Calculations on Tl₂Rh₂NpS₆ (C2/m, no. 12) with DFT (r2SCAN) yield a net magnetic moment of 0.00 μB/atom.
With DFT (r2SCAN), we obtain for Ni₃CrSe₂S₂ (Cmm2, no. 35) a net magnetic moment of 0.22 μB/atom.
With DFT (r2SCAN), we obtain for Ti₅TaCo₆ (Immm, no. 71) a net magnetic moment of 0.53 μB/atom.
With DFT (r2SCAN), we obtain for Ba₂YbAmO₆ (C2/m, no. 12) a net magnetic moment of 0.00 μB/atom.
With DFT (r2SCAN), we obtain for MoFeAl₂ (P4/mmm, no. 123) a net magnetic moment of 0.00 μB/atom.
Calculations on CuPdBr₄ (C2/m, no. 12) with r²SCAN+rVV10 yield a net magnetic moment of 0.00 μB/atom.
With DFT (r2SCAN), we obtain for Sc2Zr3Fe2 (C2/m) a net magnetic moment of 0.00 μB/atom.
With r²SCAN+U, we obtain for Rb₂BaU₂O₇ (I4/mmm, no. 139) a net magnetic moment of 0.00 μB/atom.
Calculations on TlCuPuSe₃ (Cmcm, no. 63) with r²SCAN+rVV10 yield a net magnetic moment of 0.67 μB/atom.
Calculations on K₂Pu₃O₆ (C2/m, no. 12) with r²SCAN+U yield a net magnetic moment of 1.27 μB/atom.
With r²SCAN+U, we obtain for gamma-LiFeO₂ a net magnetic moment of 0.00 μB/atom.
With DFT (r2SCAN), we obtain for Nb₄Mn₂Si₅ (Ibam, no. 72) a net magnetic moment of 0.00 μB/atom.
With DFT (r2SCAN), we obtain for LiCr₂Se₄ (P2/m, no. 10) a net magnetic moment of 0.74 μB/atom.
Calculations on Mg4CoIn (Immm) with DFT (r2SCAN) yield a net magnetic moment of 0.00 μB/atom.
Calculations on Zr₃WFe₈ (R3m, no. 160) with DFT (r2SCAN) yield a net magnetic moment of 1.38 μB/atom.
With r²SCAN+U, we obtain for Mo₂O₃ (R-3c, no. 167) a net magnetic moment of 0.00 μB/atom.